First-principles data

r2SCAN meta-GGA predicts that Ni3AlC in #221 has a volume of 10.4 Å³ per atom.